{"compound": "zinc on the hafnium site near the interface of a-HfO₂ on a-InGa₃Zn₂O₈", "system": "at a depth of 2.5 Å in amorphous HfO₂ from interface 2, 6-fold coordinated by O", "method": "TASK", "remark": "one site in one model; a metastable level in HSE06; includes a wider rearrangement of the stack; involves a charge at which the stack's own anions bond to each other; not converged with the cell's size; the same calculation in HSE06 missed its lab check", "transition level above valence band of amorphous InGa3Zn2O8 (0/-1) [eV]": 1.16}
{"compound": "O_i point defect near the interface of a-Al₂O₃ on a-InGa₃Zn₂O₈", "system": "4.4 Å deep in a-InGa₃Zn₂O₈ from interface 1, 1 In + 2 O bonded in charge state +2, 1 Ga + 1 In + 1 Zn bonded in charge state -2", "method": "TASK", "remark": "one site in one model; the glass itself may hold the carrier; the defect moves or rebonds away from this site; its depth differs with its charge; the same calculation in HSE06 missed its lab check", "transition level above valence band of amorphous InGa3Zn2O8 (0/-2) [eV]": 0.57}